First-principles data

Formula	Space group	System	Method	Result
orthorhombic HoNiAl4	Cmcm	-	DFT (r2SCAN)	density 5.44 g cm⁻³; energy relative to competing phases -3 meV/atom; Fermi-level density of states 0.32 per eV per atom
hexagonal Ta5Si3F	P6_3/mcm	-	DFT (r2SCAN)	density 12.56 g cm⁻³; energy of cohesion 6.73 eV per atom; Fermi-level density of states 0.513 per eV per atom
Ba3In4Bi4	C2/m	-	r2SCAN+rVV10	magnetic moment per atom 0.0 μB per atom
monoclinic V4Al5	C2/m	(20-3) face	DFT (r2SCAN)	surface energy 1.9 J m-2
orthorhombic La3AuO	Pnma	(301) face	DFT (r2SCAN)	E_vac − EF 2.7 eV
La31Y	Pm-3m	-	DFT (r2SCAN)	formation energy per atom 0.0 eV per atom
tetragonal K2AuI	I4_1/amd	-	hybrid DFT (HSE06)	calculated bandgap 3.6 eV
monoclinic Sc2InSe4	C2/m	-	DFT (r2SCAN)	density 4.81 g cm⁻³; energy relative to competing phases 71 meV/atom; energy of cohesion 4.47 eV per atom
rhombohedral ZnAlAsSe	R3m	neutral Se vacancy (V_Se)	DFT (r2SCAN)	ΔM_tot per vacancy 0.00 μB
B1 magnesium sulfide	-	substitutional As impurity at the S site (As_S)	the study of a defect (r2SCAN, along one configuration coordinate)	full width at half maximum of the defect emission at 300 K 0.48 eV; Huang-Rhys factor of the defect 16.7
triclinic Ba3Al3N5	P-1	-	DFT (r2SCAN)	V/N 16 Å³ per atom
laitakarite (Bi4Se3)	R-3m	-	r2SCAN+rVV10	formation energy per atom -0.3 eV per atom
tetragonal Zr2Be2Pb	P4/mbm	-	DFT (r2SCAN)	compression modulus 113 GPa
cubic Gd3InO6	Ia-3	(111) face	DFT (r2SCAN)	valence band maximum below the vacuum level 5.6 eV
Bi3InS6	P21/m	-	r2SCAN+rVV10	density 6.21 g cm⁻³; energy relative to competing phases 56 meV/atom; energy of cohesion 3.36 eV per atom
zinc-blende cobalt mononitride	-	spin polarisation off	DFT (r2SCAN)	V/N 9 Å³ per atom
orthorhombic Sc3SeS2	Immm	-	r2SCAN+rVV10	elongation of the Wulff polyhedron 1; Wulff shape flatness 1.03; surface energy weighted by Wulff facet area fractions 0.699 J m-2; formation energy of a 5 nm nanoparticle -1.919 eV per atom; Wulff shape sphericity Ψ 0.81
TaSi31	Cm	-	DFT (r2SCAN)	density 2.67 g cm⁻³; energy relative to competing phases 162 meV/atom; energy of cohesion 4.65 eV per atom
monoclinic HgAu2Se2	C2/m	-	optB86b-vdW	V/N 26 Å³ per atom
hexagonal La3AgSiS7	P6_3	-	DFT (r2SCAN)	formation energy per atom -1.9 eV per atom
hexagonal Mn2Co3Si	P6_3/mmc	-	DFT (r2SCAN)	compression modulus 165 GPa
orthorhombic Na2Zn2Si2O7	Ama2	-	DFT (r2SCAN)	magnetic moment per atom 0.0 μB per atom
Lu2BiO2	I4/mmm	(101) surface	DFT (r2SCAN)	E_vac − EF 4.1 eV
Pb27CrSn8Te36	Amm2	-	r2SCAN+rVV10	formation energy per atom -0.4 eV per atom